Compound, Symmetry, Case, Functional, Result
YZnAsO (112̄0) surface, R3̄m, slab thickness = 3.9 Å, HSE, mean nearest-neighbour distance 2.270 Å; geometric slab thickness excluding atomic radii 2.556 Å; smallest interatomic separation 2.099 Å
TaRh₃ intermetallic, P6₃/mmc, "(0001) surface plane, slab thickness = 6.6 Å", r²SCAN, mean nearest-neighbour distance 2.647 Å; geometric slab thickness excluding atomic radii 4.354 Å; smallest interatomic separation 2.613 Å
plutonium oxide chloride (PuOCl), P4/nmm, "(100) surface plane, slab thickness = 9.8 Å", GGA-PBEsol, mean nearest-neighbour distance 2.468 Å; geometric slab thickness excluding atomic radii 7.877 Å; smallest interatomic separation 2.164 Å
La₂Au intermetallic, Pnma, "(001) surface plane, slab thickness = 9.4 Å", r²SCAN, mean nearest-neighbour distance 2.994 Å; geometric slab thickness excluding atomic radii 7.901 Å; smallest interatomic separation 2.935 Å
rubidium lithium tungsten oxide RbLiWO₄, I4̄, "(100) surface plane, slab thickness = 8.6 Å", HSE, mean nearest-neighbour distance 1.933 Å; geometric slab thickness excluding atomic radii 8.267 Å; smallest interatomic separation 1.745 Å
zeta-Fe2N-type CV₂ (001) surface, -, slab thickness = 10.0 Å, r²SCAN, mean nearest-neighbour distance 1.981 Å; geometric slab thickness excluding atomic radii 8.447 Å; smallest interatomic separation 1.949 Å
NaSO₂ (001) surface, P2/c, slab thickness = 5.8 Å, GGA-PBEsol, mean nearest-neighbour distance 1.708 Å; geometric slab thickness excluding atomic radii 3.611 Å; smallest interatomic separation 1.522 Å
Sc₃AgIn₂ intermetallic, P3̄m1, "(101̄0) surface plane, slab thickness = 12.8 Å", r²SCAN, mean nearest-neighbour distance 2.932 Å; geometric slab thickness excluding atomic radii 11.52 Å; smallest interatomic separation 2.724 Å
RuPt intermetallic, P4/nmm, "(110) surface plane, slab thickness = 3.8 Å", r²SCAN, mean nearest-neighbour distance 2.509 Å; geometric slab thickness excluding atomic radii 1.977 Å; smallest interatomic separation 2.429 Å
cobalt silicide Co₃Si, I4/mmm, "(100) surface plane, slab thickness = 3.5 Å", GGA-PBEsol, mean nearest-neighbour distance 2.356 Å; geometric slab thickness excluding atomic radii 1.916 Å; smallest interatomic separation 2.349 Å
MoCoNi intermetallic, P3m1, "(112̄0) surface plane, slab thickness = 6.5 Å", GGA-PBEsol, mean nearest-neighbour distance 2.396 Å; geometric slab thickness excluding atomic radii 5.228 Å; smallest interatomic separation 2.318 Å
magnesium silicide Mg₃Si₂, -, "film, in (100) orientation,, about 8 Å thick, with lithium in place of the outermost magnesium", GGA-PBEsol, mean nearest-neighbour distance 2.574 Å; thickness between the outermost atoms 6.513 Å; substituent–host nearest-neighbor distance in the film 2.615 Å